Relaxed structures from a DFT study of these cases:
- a 2-atom Pd cluster on bare Ge(100), with buckled dimers (p(2×2))
- a single Pd adatom on bare Ge(100), with buckled dimers (p(2×2))
- a 3-atom Pd cluster on bare Ge(100), with buckled dimers (p(2×2))

They can include metastable forms and reference structures, such as a clean host or a free molecule. Learned potentials proposed many of the starting structures, and made any amorphous part.

A slab (Ge56H16Pd), relaxed in r2SCAN+rVV10 with the first 32 atoms held:
73
Lattice="11.3135 0 0 0 11.3135 0 0 0 28.2" pbc="T T F"
H 3.683 0.842 2.007
H 9.322 0.855 2
H 4.815 1.974 2.007
H 10.459 1.992 2
H 0.855 3.665 2
H 6.499 3.683 2.007
H 1.992 4.802 2
H 7.63 4.815 2.007
H 3.665 6.512 2
H 9.34 6.499 2.007
H 4.802 7.648 2
H 10.472 7.63 2.007
H 0.842 9.34 2.007
H 6.512 9.322 2
H 1.974 10.472 2.007
H 7.648 10.459 2
Ge 2.828 0 2.938
Ge 8.485 0 2.938
Ge 0 2.828 2.938
Ge 5.657 2.828 2.938
Ge 2.828 5.657 2.938
Ge 8.485 5.657 2.938
Ge 0 8.485 2.938
Ge 5.657 8.485 2.938
Ge 1.414 1.414 4.352
Ge 7.071 1.414 4.352
Ge 4.243 4.242 4.352
Ge 9.899 4.242 4.352
Ge 1.414 7.071 4.352
Ge 7.071 7.071 4.352
Ge 4.243 9.899 4.352
Ge 9.899 9.899 4.352
Ge 11.3 0.013 5.763
Ge 8.524 2.789 5.767
Ge 2.798 2.861 5.755
Ge 0.014 5.644 5.756
Ge 5.646 5.667 5.763
Ge 2.857 8.456 5.755
Ge 8.452 8.515 5.756
Ge 5.669 11.299 5.756
Ge 4.233 1.429 7.081
Ge 7.087 4.227 7.095
Ge 9.884 7.08 7.081
Ge 1.429 9.884 7.089
Ge 1.388 4.235 7.246
Ge 4.253 7.061 7.246
Ge 7.078 9.925 7.247
Ge 9.916 1.397 7.27
Ge 2.825 0.013 8.468
Ge 5.656 2.822 8.476
Ge 8.491 5.657 8.476
Ge 11.301 8.488 8.468
Ge 0.009 2.819 8.732
Ge 2.794 5.647 8.708
Ge 5.667 8.519 8.708
Ge 8.494 11.305 8.732
Ge 1.427 7.215 10.046
Ge 4.099 9.887 10.046
Ge 1.566 1.434 10.077
Ge 7.094 1.543 10.062
Ge 4.202 3.998 10.083
Ge 9.77 4.22 10.062
Pd 4.861 6.452 10.1
Ge 7.314 7.111 10.083
Ge 9.879 9.747 10.077
Ge 0.715 10.598 10.841
Ge 4.947 0.702 10.873
Ge 10.612 6.366 10.872
Ge 6.442 4.871 10.981
Ge 3.241 2.366 11.724
Ge 8.138 3.175 11.685
Ge 8.947 8.071 11.724
Ge 2.417 8.896 11.657

A slab (Ge56H16Pd), relaxed in r2SCAN+rVV10 with the first 32 atoms held:
73
Lattice="11.3135 0 0 0 11.3135 0 0 0 28.2" pbc="T T F"
H 3.683 0.842 2.007
H 9.322 0.855 2
H 4.815 1.974 2.007
H 10.459 1.992 2
H 0.855 3.665 2
H 6.499 3.683 2.007
H 1.992 4.802 2
H 7.63 4.815 2.007
H 3.665 6.512 2
H 9.34 6.499 2.007
H 4.802 7.648 2
H 10.472 7.63 2.007
H 0.842 9.34 2.007
H 6.512 9.322 2
H 1.974 10.472 2.007
H 7.648 10.459 2
Ge 2.828 0 2.938
Ge 8.485 0 2.938
Ge 0 2.828 2.938
Ge 5.657 2.828 2.938
Ge 2.828 5.657 2.938
Ge 8.485 5.657 2.938
Ge 0 8.485 2.938
Ge 5.657 8.485 2.938
Ge 1.414 1.414 4.352
Ge 7.071 1.414 4.352
Ge 4.243 4.242 4.352
Ge 9.899 4.242 4.352
Ge 1.414 7.071 4.352
Ge 7.071 7.071 4.352
Ge 4.243 9.899 4.352
Ge 9.899 9.899 4.352
Ge 11.297 0.014 5.755
Ge 8.514 2.796 5.756
Ge 2.79 2.866 5.767
Ge 0.014 5.642 5.763
Ge 5.643 5.673 5.755
Ge 2.86 8.456 5.755
Ge 8.455 8.515 5.757
Ge 5.668 11.302 5.765
Ge 4.227 1.429 7.098
Ge 7.077 4.229 7.081
Ge 9.884 7.085 7.089
Ge 1.428 9.893 7.08
Ge 9.925 1.423 7.246
Ge 4.234 7.045 7.246
Ge 1.398 4.258 7.272
Ge 7.06 9.91 7.251
Ge 5.658 2.835 8.477
Ge 8.488 5.643 8.466
Ge 0.014 8.482 8.466
Ge 2.822 11.312 8.477
Ge 8.524 0.012 8.71
Ge 11.306 2.836 8.733
Ge 2.821 5.664 8.734
Ge 5.644 8.446 8.71
Ge 7.215 7.08 10.047
Ge 9.89 9.755 10.047
Ge 1.544 1.435 10.065
Ge 7.112 1.66 10.085
Ge 4.222 4.112 10.065
Ge 9.748 4.223 10.077
Ge 1.435 7.223 10.077
Ge 3.997 9.859 10.085
Pd 6.45 10.521 10.075
Ge 10.597 6.374 10.841
Ge 6.369 4.953 10.877
Ge 0.704 10.601 10.877
Ge 4.875 0.783 10.986
Ge 3.177 2.48 11.69
Ge 8.075 3.29 11.727
Ge 8.895 8.075 11.657
Ge 2.368 8.895 11.727

A slab (Ge56H16Pd), relaxed in PBEsol with the first 32 atoms held:
73
Lattice="11.3135 0 0 0 11.3135 0 0 0 28.2" pbc="T T F"
H 3.683 0.842 2.007
H 9.322 0.855 2
H 4.815 1.974 2.007
H 10.459 1.992 2
H 0.855 3.665 2
H 6.499 3.683 2.007
H 1.992 4.802 2
H 7.63 4.815 2.007
H 3.665 6.512 2
H 9.34 6.499 2.007
H 4.802 7.648 2
H 10.472 7.63 2.007
H 0.842 9.34 2.007
H 6.512 9.322 2
H 1.974 10.472 2.007
H 7.648 10.459 2
Ge 2.828 0 2.938
Ge 8.485 0 2.938
Ge 0 2.828 2.938
Ge 5.657 2.828 2.938
Ge 2.828 5.657 2.938
Ge 8.485 5.657 2.938
Ge 0 8.485 2.938
Ge 5.657 8.485 2.938
Ge 1.414 1.414 4.352
Ge 7.071 1.414 4.352
Ge 4.243 4.242 4.352
Ge 9.899 4.242 4.352
Ge 1.414 7.071 4.352
Ge 7.071 7.071 4.352
Ge 4.243 9.899 4.352
Ge 9.899 9.899 4.352
Ge 11.301 0.013 5.773
Ge 2.806 2.847 5.77
Ge 8.523 2.799 5.78
Ge 0.012 5.641 5.754
Ge 5.644 5.67 5.771
Ge 2.856 8.468 5.775
Ge 8.457 8.501 5.764
Ge 5.663 11.299 5.756
Ge 4.224 1.401 7.114
Ge 7.074 4.23 7.12
Ge 9.88 7.058 7.1
Ge 1.413 9.884 7.123
Ge 1.376 4.223 7.24
Ge 7.088 9.933 7.234
Ge 9.914 1.395 7.279
Ge 4.244 7.047 7.261
Ge 2.802 0.011 8.529
Ge 5.653 2.804 8.486
Ge 8.488 5.648 8.519
Ge 11.284 8.474 8.485
Ge 2.754 5.644 8.723
Ge 5.658 8.571 8.732
Ge 8.491 11.306 8.748
Ge 0.01 2.818 8.763
Pd 4.944 6.395 9.891
Ge 4.2 4.013 10.037
Ge 1.619 1.524 10.147
Ge 7.065 1.527 10.071
Ge 9.746 4.183 10.117
Ge 1.395 7.203 10.068
Ge 7.378 7.236 10.087
Ge 9.931 9.79 10.072
Ge 4.063 9.864 10.113
Ge 10.557 6.372 10.844
Ge 0.796 10.633 10.814
Ge 4.9 0.715 10.859
Ge 6.589 4.953 10.892
Ge 8.093 3.161 11.735
Ge 2.375 8.873 11.712
Ge 3.32 2.442 11.794
Ge 9.003 8.125 11.784

A slab (Ge56H16Pd, net moment 0.7 μB), relaxed in rev-vdW-DF2 with the first 32 atoms held:
73
Lattice="11.3135 0 0 0 11.3135 0 0 0 28.2" pbc="T T F"
H 3.683 0.842 2.007
H 9.322 0.855 2
H 4.815 1.974 2.007
H 10.459 1.992 2
H 0.855 3.665 2
H 6.499 3.683 2.007
H 1.992 4.802 2
H 7.63 4.815 2.007
H 3.665 6.512 2
H 9.34 6.499 2.007
H 4.802 7.648 2
H 10.472 7.63 2.007
H 0.842 9.34 2.007
H 6.512 9.322 2
H 1.974 10.472 2.007
H 7.648 10.459 2
Ge 2.828 0 2.938
Ge 8.485 0 2.938
Ge 0 2.828 2.938
Ge 5.657 2.828 2.938
Ge 2.828 5.657 2.938
Ge 8.485 5.657 2.938
Ge 0 8.485 2.938
Ge 5.657 8.485 2.938
Ge 1.414 1.414 4.352
Ge 7.071 1.414 4.352
Ge 4.243 4.242 4.352
Ge 9.899 4.242 4.352
Ge 1.414 7.071 4.352
Ge 7.071 7.071 4.352
Ge 4.243 9.899 4.352
Ge 9.899 9.899 4.352
Ge 11.303 0.01 5.798
Ge 8.519 2.794 5.809
Ge 2.807 2.853 5.799
Ge 0.012 5.645 5.791
Ge 5.649 5.664 5.798
Ge 2.851 8.462 5.793
Ge 8.46 8.507 5.799
Ge 5.668 11.301 5.791
Ge 4.245 1.425 7.172
Ge 7.081 4.232 7.183
Ge 9.888 7.069 7.172
Ge 1.425 9.889 7.177
Ge 9.919 1.394 7.329
Ge 1.385 4.231 7.303
Ge 4.253 7.061 7.299
Ge 7.083 9.928 7.303
Ge 2.829 0.011 8.593
Ge 5.664 2.822 8.609
Ge 8.491 5.649 8.609
Ge 11.302 8.484 8.593
Ge 0.013 2.813 8.83
Ge 2.803 5.646 8.798
Ge 5.667 8.51 8.798
Ge 8.5 11.301 8.831
Ge 1.573 1.448 10.225
Ge 7.116 1.538 10.213
Ge 4.165 3.994 10.217
Ge 9.776 4.198 10.213
Ge 7.319 7.148 10.217
Ge 1.451 7.207 10.186
Ge 9.865 9.74 10.225
Ge 4.107 9.863 10.186
Pd 4.855 6.458 10.27
Ge 4.949 0.697 11.039
Ge 10.617 6.365 11.039
Ge 0.74 10.573 11.001
Ge 6.46 4.853 11.139
Ge 3.231 2.384 11.948
Ge 8.174 3.14 11.905
Ge 8.929 8.081 11.948
Ge 2.464 8.85 11.87

A slab (Ge56H16Pd), relaxed in r2SCAN+rVV10 with the first 32 atoms held:
73
Lattice="11.3135 0 0 0 11.3135 0 0 0 28.2" pbc="T T F"
H 3.683 0.842 2.007
H 9.322 0.855 2
H 4.815 1.974 2.007
H 10.459 1.992 2
H 0.855 3.665 2
H 6.499 3.683 2.007
H 1.992 4.802 2
H 7.63 4.815 2.007
H 3.665 6.512 2
H 9.34 6.499 2.007
H 4.802 7.648 2
H 10.472 7.63 2.007
H 0.842 9.34 2.007
H 6.512 9.322 2
H 1.974 10.472 2.007
H 7.648 10.459 2
Ge 2.828 0 2.938
Ge 8.485 0 2.938
Ge 0 2.828 2.938
Ge 5.657 2.828 2.938
Ge 2.828 5.657 2.938
Ge 8.485 5.657 2.938
Ge 0 8.485 2.938
Ge 5.657 8.485 2.938
Ge 1.414 1.414 4.352
Ge 7.071 1.414 4.352
Ge 4.243 4.242 4.352
Ge 9.899 4.242 4.352
Ge 1.414 7.071 4.352
Ge 7.071 7.071 4.352
Ge 4.243 9.899 4.352
Ge 9.899 9.899 4.352
Ge 2.86 8.453 5.75
Ge 5.69 11.28 5.75
Ge 11.251 0.047 5.778
Ge 8.514 2.801 5.758
Ge 2.791 2.869 5.771
Ge 0.032 5.628 5.766
Ge 5.613 5.694 5.759
Ge 8.447 8.536 5.756
Ge 7.038 4.225 7.048
Ge 9.825 7.021 7.05
Ge 1.382 9.87 7.035
Ge 4.267 1.422 7.052
Ge 9.898 1.437 7.296
Ge 1.41 4.26 7.299
Ge 4.242 7.089 7.292
Ge 7.084 9.931 7.275
Ge 5.672 2.812 8.448
Ge 8.428 5.601 8.44
Ge 2.831 0.09 8.461
Ge 11.115 8.387 8.577
Ge 5.703 8.494 8.728
Ge 8.486 0.033 8.756
Ge 0.001 2.843 8.755
Ge 2.854 5.651 8.773
Pd 2.024 9.119 9.337
Ge 4.261 4.075 10.034
Ge 9.777 4.305 10.019
Ge 1.569 1.448 10.088
Ge 7.125 1.626 10.061
Ge 7.256 7.115 10.057
Ge 9.848 9.806 10.136
Ge 4.297 9.917 10.196
Ge 1.662 6.975 10.544
Ge 10.642 6.505 10.691
Ge 4.954 0.808 10.843
Ge 6.386 4.982 10.825
Ge 0.742 10.585 10.983
Ge 3.243 2.457 11.692
Ge 8.098 3.338 11.659
Ge 8.917 8.067 11.71
Ge 2.586 8.969 11.931

A slab (Ge56H16Pd), relaxed in PBEsol with the first 32 atoms held:
73
Lattice="11.3135 0 0 0 11.3135 0 0 0 28.2" pbc="T T F"
H 3.683 0.842 2.007
H 9.322 0.855 2
H 4.815 1.974 2.007
H 10.459 1.992 2
H 0.855 3.665 2
H 6.499 3.683 2.007
H 1.992 4.802 2
H 7.63 4.815 2.007
H 3.665 6.512 2
H 9.34 6.499 2.007
H 4.802 7.648 2
H 10.472 7.63 2.007
H 0.842 9.34 2.007
H 6.512 9.322 2
H 1.974 10.472 2.007
H 7.648 10.459 2
Ge 2.828 0 2.938
Ge 8.485 0 2.938
Ge 0 2.828 2.938
Ge 5.657 2.828 2.938
Ge 2.828 5.657 2.938
Ge 8.485 5.657 2.938
Ge 0 8.485 2.938
Ge 5.657 8.485 2.938
Ge 1.414 1.414 4.352
Ge 7.071 1.414 4.352
Ge 4.243 4.242 4.352
Ge 9.899 4.242 4.352
Ge 1.414 7.071 4.352
Ge 7.071 7.071 4.352
Ge 4.243 9.899 4.352
Ge 9.899 9.899 4.352
Ge 5.693 11.277 5.75
Ge 11.246 0.047 5.784
Ge 8.515 2.801 5.766
Ge 2.789 2.872 5.777
Ge 0.028 5.629 5.773
Ge 5.611 5.696 5.766
Ge 2.865 8.451 5.754
Ge 8.44 8.543 5.759
Ge 1.366 9.85 7.04
Ge 4.258 1.406 7.054
Ge 7.025 4.213 7.063
Ge 9.798 7.011 7.058
Ge 9.9 1.441 7.309
Ge 1.412 4.27 7.312
Ge 4.243 7.092 7.306
Ge 7.085 9.938 7.284
Ge 2.809 0.082 8.468
Ge 5.657 2.791 8.466
Ge 8.407 5.591 8.482
Ge 11.103 8.355 8.608
Ge 5.705 8.504 8.739
Ge 8.488 0.037 8.773
Ge 0.01 2.846 8.769
Ge 2.85 5.668 8.791
Pd 2.017 9.106 9.333
Ge 4.271 4.089 10.04
Ge 9.786 4.303 10.046
Ge 1.597 1.479 10.111
Ge 7.149 1.646 10.086
Ge 7.275 7.164 10.102
Ge 9.863 9.816 10.157
Ge 4.288 9.946 10.18
Ge 1.688 6.989 10.596
Ge 10.645 6.528 10.674
Ge 4.953 0.849 10.839
Ge 6.417 5.002 10.803
Ge 0.77 10.598 10.979
Ge 3.256 2.493 11.729
Ge 8.105 3.359 11.692
Ge 8.95 8.086 11.754
Ge 2.612 9.005 11.939

A slab (Ge56H16Pd), relaxed in rev-vdW-DF2 with the first 32 atoms held:
73
Lattice="11.3135 0 0 0 11.3135 0 0 0 28.2" pbc="T T F"
H 3.683 0.842 2.007
H 9.322 0.855 2
H 4.815 1.974 2.007
H 10.459 1.992 2
H 0.855 3.665 2
H 6.499 3.683 2.007
H 1.992 4.802 2
H 7.63 4.815 2.007
H 3.665 6.512 2
H 9.34 6.499 2.007
H 4.802 7.648 2
H 10.472 7.63 2.007
H 0.842 9.34 2.007
H 6.512 9.322 2
H 1.974 10.472 2.007
H 7.648 10.459 2
Ge 2.828 0 2.938
Ge 8.485 0 2.938
Ge 0 2.828 2.938
Ge 5.657 2.828 2.938
Ge 2.828 5.657 2.938
Ge 8.485 5.657 2.938
Ge 0 8.485 2.938
Ge 5.657 8.485 2.938
Ge 1.414 1.414 4.352
Ge 7.071 1.414 4.352
Ge 4.243 4.242 4.352
Ge 9.899 4.242 4.352
Ge 1.414 7.071 4.352
Ge 7.071 7.071 4.352
Ge 4.243 9.899 4.352
Ge 9.899 9.899 4.352
Ge 11.254 0.042 5.818
Ge 8.511 2.803 5.796
Ge 2.792 2.869 5.809
Ge 0.031 5.627 5.797
Ge 5.61 5.698 5.79
Ge 2.853 8.459 5.791
Ge 8.448 8.536 5.792
Ge 5.693 11.279 5.779
Ge 4.272 1.417 7.123
Ge 7.032 4.233 7.12
Ge 9.82 7.012 7.121
Ge 1.376 9.86 7.139
Ge 4.238 7.092 7.349
Ge 7.088 9.938 7.334
Ge 9.9 1.439 7.358
Ge 1.409 4.265 7.362
Ge 2.822 0.099 8.571
Ge 5.676 2.808 8.559
Ge 8.421 5.602 8.563
Ge 11.119 8.374 8.697
Ge -0.001 2.846 8.849
Ge 5.705 8.496 8.805
Ge 8.491 0.034 8.851
Ge 2.841 5.671 8.862
Pd 2.038 9.108 9.493
Ge 1.569 1.471 10.231
Ge 7.153 1.639 10.201
Ge 4.244 4.083 10.155
Ge 9.775 4.297 10.164
Ge 7.256 7.148 10.2
Ge 9.846 9.808 10.278
Ge 4.324 9.924 10.32
Ge 1.706 6.947 10.747
Ge 10.638 6.525 10.841
Ge 4.947 0.845 10.998
Ge 6.387 4.989 10.979
Ge 0.754 10.588 11.163
Ge 3.21 2.509 11.89
Ge 8.124 3.328 11.868
Ge 8.896 8.099 11.913
Ge 2.641 8.971 12.123

A slab (Ge56H16Pd2), relaxed in r2SCAN+rVV10 with the first 32 atoms held:
74
Lattice="11.3135 0 0 0 11.3135 0 0 0 28.2" pbc="T T F"
H 3.683 0.842 2.007
H 9.322 0.855 2
H 4.815 1.974 2.007
H 10.459 1.992 2
H 0.855 3.665 2
H 6.499 3.683 2.007
H 1.992 4.802 2
H 7.63 4.815 2.007
H 3.665 6.512 2
H 9.34 6.499 2.007
H 4.802 7.648 2
H 10.472 7.63 2.007
H 0.842 9.34 2.007
H 6.512 9.322 2
H 1.974 10.472 2.007
H 7.648 10.459 2
Ge 2.828 0 2.938
Ge 8.485 0 2.938
Ge 0 2.828 2.938
Ge 5.657 2.828 2.938
Ge 2.828 5.657 2.938
Ge 8.485 5.657 2.938
Ge 0 8.485 2.938
Ge 5.657 8.485 2.938
Ge 1.414 1.414 4.352
Ge 7.071 1.414 4.352
Ge 4.243 4.242 4.352
Ge 9.899 4.242 4.352
Ge 1.414 7.071 4.352
Ge 7.071 7.071 4.352
Ge 4.243 9.899 4.352
Ge 9.899 9.899 4.352
Ge 11.305 0.009 5.768
Ge 8.525 2.792 5.763
Ge 2.786 2.862 5.758
Ge 0 5.652 5.756
Ge 5.662 5.656 5.763
Ge 2.869 8.451 5.753
Ge 8.441 8.525 5.774
Ge 5.664 11.305 5.779
Ge 4.224 1.443 7.102
Ge 7.101 4.22 7.102
Ge 9.873 7.078 7.089
Ge 1.434 9.877 7.087
Ge 1.391 4.259 7.234
Ge 4.247 7.037 7.228
Ge 9.923 1.411 7.263
Ge 7.035 9.901 7.289
Ge 0.045 8.423 8.449
Ge 2.794 0.028 8.5
Ge 5.67 2.826 8.498
Ge 8.481 5.668 8.5
Ge 8.464 0.026 8.724
Ge 11.276 2.892 8.73
Ge 2.833 5.637 8.681
Ge 5.579 8.484 8.726
Ge 10.204 10.025 9.905
Ge 1.649 1.635 10.036
Ge 7.07 7.033 10.044
Ge 1.449 7.156 10.027
Ge 7.112 1.567 10.111
Ge 4.215 4.117 10.053
Ge 9.747 4.295 10.095
Ge 4.042 9.892 10.103
Ge 4.956 0.716 10.869
Ge 6.338 4.913 10.861
Pd 8.947 8.203 10.925
Ge 0.872 10.89 10.985
Ge 10.739 6.316 11.189
Ge 3.31 2.472 11.681
Ge 8.082 3.274 11.696
Ge 2.469 8.735 11.712
Pd 11.258 8.955 12.124
Ge 9.531 7.538 13.127

A slab (Ge56H16Pd2), relaxed in r2SCAN+rVV10 with the first 32 atoms held:
74
Lattice="11.3135 0 0 0 11.3135 0 0 0 28.2" pbc="T T F"
H 3.683 0.842 2.007
H 9.322 0.855 2
H 4.815 1.974 2.007
H 10.459 1.992 2
H 0.855 3.665 2
H 6.499 3.683 2.007
H 1.992 4.802 2
H 7.63 4.815 2.007
H 3.665 6.512 2
H 9.34 6.499 2.007
H 4.802 7.648 2
H 10.472 7.63 2.007
H 0.842 9.34 2.007
H 6.512 9.322 2
H 1.974 10.472 2.007
H 7.648 10.459 2
Ge 2.828 0 2.938
Ge 8.485 0 2.938
Ge 0 2.828 2.938
Ge 5.657 2.828 2.938
Ge 2.828 5.657 2.938
Ge 8.485 5.657 2.938
Ge 0 8.485 2.938
Ge 5.657 8.485 2.938
Ge 1.414 1.414 4.352
Ge 7.071 1.414 4.352
Ge 4.243 4.242 4.352
Ge 9.899 4.242 4.352
Ge 1.414 7.071 4.352
Ge 7.071 7.071 4.352
Ge 4.243 9.899 4.352
Ge 9.899 9.899 4.352
Ge 8.522 2.79 5.749
Ge 5.667 0.002 5.764
Ge 11.298 0.012 5.759
Ge 2.801 2.858 5.776
Ge 0.023 5.634 5.766
Ge 5.635 5.672 5.758
Ge 2.85 8.458 5.752
Ge 8.462 8.504 5.767
Ge 4.236 1.427 7.128
Ge 7.042 4.174 7.065
Ge 9.88 7.045 7.108
Ge 1.397 9.869 7.095
Ge 4.222 7.061 7.237
Ge 7.094 9.949 7.232
Ge 9.924 1.416 7.253
Ge 1.429 4.274 7.276
Ge 8.488 5.543 8.432
Ge 2.762 0.013 8.476
Ge 5.601 2.89 8.528
Ge 11.279 8.466 8.495
Ge 5.644 8.528 8.617
Ge 8.511 0.03 8.721
Ge 0.038 2.81 8.724
Ge 2.869 5.64 8.761
Ge 7.135 7.021 9.847
Ge 4.131 9.999 10.042
Ge 1.657 1.55 10.139
Ge 7.08 1.533 10.081
Ge 9.801 4.194 10.081
Ge 1.465 7.234 10.058
Ge 10.039 9.912 10.061
Ge 4.419 4.292 10.157
Ge 10.65 6.335 10.803
Ge 4.917 0.827 10.892
Ge 0.935 10.657 10.925
Pd 4.862 7.872 11.09
Ge 7.685 3.646 11.239
Ge 8.963 8.026 11.273
Pd 6.16 5.462 11.467
Ge 3.339 2.586 11.712
Ge 2.475 8.829 11.753
Ge 6.866 7.55 12.577

A slab (Ge56H16Pd2), relaxed in r2SCAN+rVV10 with the first 32 atoms held:
74
Lattice="11.3135 0 0 0 11.3135 0 0 0 28.2" pbc="T T F"
H 3.683 0.842 2.007
H 9.322 0.855 2
H 4.815 1.974 2.007
H 10.459 1.992 2
H 0.855 3.665 2
H 6.499 3.683 2.007
H 1.992 4.802 2
H 7.63 4.815 2.007
H 3.665 6.512 2
H 9.34 6.499 2.007
H 4.802 7.648 2
H 10.472 7.63 2.007
H 0.842 9.34 2.007
H 6.512 9.322 2
H 1.974 10.472 2.007
H 7.648 10.459 2
Ge 2.828 0 2.938
Ge 8.485 0 2.938
Ge 0 2.828 2.938
Ge 5.657 2.828 2.938
Ge 2.828 5.657 2.938
Ge 8.485 5.657 2.938
Ge 0 8.485 2.938
Ge 5.657 8.485 2.938
Ge 1.414 1.414 4.352
Ge 7.071 1.414 4.352
Ge 4.243 4.242 4.352
Ge 9.899 4.242 4.352
Ge 1.414 7.071 4.352
Ge 7.071 7.071 4.352
Ge 4.243 9.899 4.352
Ge 9.899 9.899 4.352
Ge 0.003 5.647 5.748
Ge 2.868 8.455 5.748
Ge 11.299 0.015 5.763
Ge 8.528 2.791 5.756
Ge 2.783 2.861 5.756
Ge 5.654 5.665 5.756
Ge 8.443 8.524 5.77
Ge 5.666 11.3 5.77
Ge 4.215 1.429 7.095
Ge 7.106 4.231 7.085
Ge 9.877 7.076 7.084
Ge 1.427 9.881 7.08
Ge 1.383 4.255 7.235
Ge 4.248 7.05 7.229
Ge 9.916 1.408 7.269
Ge 7.043 9.907 7.286
Ge 0.055 8.412 8.442
Ge 2.776 0.03 8.491
Ge 5.678 2.82 8.459
Ge 8.478 5.672 8.484
Ge 8.471 0.017 8.734
Ge 11.263 2.899 8.736
Ge 2.827 5.642 8.663
Ge 5.581 8.5 8.718
Ge 10.251 10.027 9.898
Ge 1.647 1.645 10.04
Ge 4.245 4.127 10.002
Ge 1.438 7.143 10.03
Ge 7.095 7.064 10.045
Ge 7.093 1.568 10.08
Ge 9.719 4.294 10.106
Ge 4.028 9.9 10.095
Ge 6.361 4.926 10.847
Ge 4.93 0.73 10.85
Pd 8.963 8.232 10.95
Ge 0.898 10.902 11.053
Ge 10.722 6.319 11.203
Ge 3.333 2.501 11.67
Ge 8.053 3.259 11.701
Ge 2.496 8.714 11.723
Pd 11.291 8.947 12.116
Ge 9.556 7.561 13.15

A slab (Ge56H16Pd2), relaxed in r2SCAN+rVV10 with the first 32 atoms held:
74
Lattice="11.3135 0 0 0 11.3135 0 0 0 28.2" pbc="T T F"
H 3.683 0.842 2.007
H 9.322 0.855 2
H 4.815 1.974 2.007
H 10.459 1.992 2
H 0.855 3.665 2
H 6.499 3.683 2.007
H 1.992 4.802 2
H 7.63 4.815 2.007
H 3.665 6.512 2
H 9.34 6.499 2.007
H 4.802 7.648 2
H 10.472 7.63 2.007
H 0.842 9.34 2.007
H 6.512 9.322 2
H 1.974 10.472 2.007
H 7.648 10.459 2
Ge 2.828 0 2.938
Ge 8.485 0 2.938
Ge 0 2.828 2.938
Ge 5.657 2.828 2.938
Ge 2.828 5.657 2.938
Ge 8.485 5.657 2.938
Ge 0 8.485 2.938
Ge 5.657 8.485 2.938
Ge 1.414 1.414 4.352
Ge 7.071 1.414 4.352
Ge 4.243 4.242 4.352
Ge 9.899 4.242 4.352
Ge 1.414 7.071 4.352
Ge 7.071 7.071 4.352
Ge 4.243 9.899 4.352
Ge 9.899 9.899 4.352
Ge 11.284 0.024 5.749
Ge 2.845 8.452 5.723
Ge 8.53 2.796 5.783
Ge 2.784 2.872 5.756
Ge 0.017 5.63 5.762
Ge 5.667 5.661 5.77
Ge 8.459 8.501 5.774
Ge 5.695 11.294 5.758
Ge 4.273 1.47 7.05
Ge 1.439 9.906 7.045
Ge 7.1 4.229 7.144
Ge 9.914 7.073 7.111
Ge 4.219 7.054 7.21
Ge 9.922 1.39 7.29
Ge 1.389 4.245 7.282
Ge 7.101 9.922 7.29
Ge 2.843 0.059 8.372
Ge 0.09 8.455 8.446
Ge 5.719 2.768 8.51
Ge 8.492 5.696 8.537
Ge 5.325 8.79 8.571
Ge 2.892 5.601 8.717
Ge 0.008 2.81 8.765
Ge 8.544 11.28 8.786
Pd 3.531 9.685 9.932
Ge 1.47 7.128 10.039
Ge 6.938 1.34 10.1
Ge 1.673 1.478 10.085
Ge 4.296 4.052 10.083
Ge 9.68 4.11 10.132
Ge 10.081 9.739 10.053
Ge 7.473 7.132 10.327
Pd 5.099 7.348 10.545
Ge 0.997 10.559 10.818
Ge 10.615 6.251 10.879
Ge 6.409 4.957 10.958
Ge 4.864 0.252 11.053
Ge 3.396 2.297 11.713
Ge 7.939 3.081 11.696
Ge 9.202 8.121 11.81
Ge 2.257 8.679 11.934
Ge 4.881 9.198 12.164

A slab (Ge56H16Pd2), relaxed in r2SCAN+rVV10 with the first 32 atoms held:
74
Lattice="11.3135 0 0 0 11.3135 0 0 0 28.2" pbc="T T F"
H 3.683 0.842 2.007
H 9.322 0.855 2
H 4.815 1.974 2.007
H 10.459 1.992 2
H 0.855 3.665 2
H 6.499 3.683 2.007
H 1.992 4.802 2
H 7.63 4.815 2.007
H 3.665 6.512 2
H 9.34 6.499 2.007
H 4.802 7.648 2
H 10.472 7.63 2.007
H 0.842 9.34 2.007
H 6.512 9.322 2
H 1.974 10.472 2.007
H 7.648 10.459 2
Ge 2.828 0 2.938
Ge 8.485 0 2.938
Ge 0 2.828 2.938
Ge 5.657 2.828 2.938
Ge 2.828 5.657 2.938
Ge 8.485 5.657 2.938
Ge 0 8.485 2.938
Ge 5.657 8.485 2.938
Ge 1.414 1.414 4.352
Ge 7.071 1.414 4.352
Ge 4.243 4.242 4.352
Ge 9.899 4.242 4.352
Ge 1.414 7.071 4.352
Ge 7.071 7.071 4.352
Ge 4.243 9.899 4.352
Ge 9.899 9.899 4.352
Ge 8.501 2.809 5.744
Ge 0.034 5.611 5.75
Ge 5.722 11.259 5.736
Ge 11.232 0.095 5.767
Ge 2.787 2.838 5.785
Ge 5.602 5.714 5.753
Ge 2.82 8.522 5.796
Ge 8.457 8.513 5.772
Ge 4.369 1.46 7.026
Ge 7.099 4.298 7.022
Ge 9.899 7.033 7.056
Ge 1.29 9.945 7.105
Ge 9.841 1.432 7.306
Ge 1.37 4.203 7.285
Ge 4.203 7.092 7.278
Ge 7.064 9.891 7.301
Ge 5.759 2.884 8.41
Ge 8.5 5.638 8.435
Ge 11.205 8.46 8.487
Ge 2.79 5.635 8.694
Pd 1.224 0.763 8.842
Ge 11.24 2.849 8.798
Ge 5.679 8.422 8.762
Ge 8.472 11.289 8.769
Ge 3.632 0.166 8.919
Pd 2.246 9.483 9.316
Ge 7.027 1.545 10.025
Ge 4.194 4.059 9.958
Ge 7.225 6.998 10.028
Ge 9.658 4.212 10.075
Ge 9.888 9.741 10.102
Ge 1.419 7.099 10.154
Ge 4.407 9.513 10.618
Ge 3.078 1.973 10.732
Ge 6.33 4.846 10.856
Ge 10.53 6.363 10.855
Ge 0.691 10.696 11.005
Ge 5.048 0.524 11.128
Ge 0.654 1.878 11.317
Ge 8.014 3.175 11.689
Ge 8.85 8.036 11.688
Ge 2.282 8.76 11.907
